Simulation summary

At the r2SCAN+rVV10 level, monoclinic C8H7KO2Se (P21/c, #14) shows an energy of formation of -0.29 eV/atom.

According to r2SCAN+rVV10, monoclinic WAs2O8 (C2/m, #12) has an electrons per atom (filled shells, O 2p) of 4.9 and a band centre from the valence band top (filled shells, O 2p) of -2.62 eV.

At the r2SCAN+rVV10 level, monoclinic YICl (C2/m, #12) shows a hole density of states mass of 6.3 m_e, an effective density of valence states at 300 K of 3.9e+20 per cm³ and a distance to the next valence band of its spin of 0.01 eV.

At the r²SCAN level, WMnCoIr (Pmmm) shows a mean Bader charge (W) of 0.70 e, a mean Bader charge (Mn) of 0.52 e, a mean Bader charge (Co) of -0.05 e and a mean Bader charge (Ir) of -1.17 e.

At the r2SCAN+rVV10 level, monoclinic C21H14N2O3 (P21, #4) shows an energy of formation of -0.09 eV/atom.

At the r²SCAN level, orthorhombic ScOF (Pbca, #61) shows a nearest neighbours (Sc–O) of 2.08 Å and a nearest neighbours (Sc–F) of 2.13 Å.

According to r²SCAN, orthorhombic HfZr2NiIr2Al3 (Amm2, #38) has a plasma frequency of 3.63 eV, a rms Fermi velocity of 4.42 ×10⁵ m/s, a resistivity times mean free path of 18.5 ×10⁻¹⁶ Ω m², a lowest plasma frequency of 1.77 eV, a highest plasma frequency of 5.76 eV and a resistivity times mean free path along best axis of 7.77 ×10⁻¹⁶ Ω m².

At the r²SCAN level, monoclinic KCoIrSe3 (P21/m, #11) shows a net moment of 0.00 μB/atom.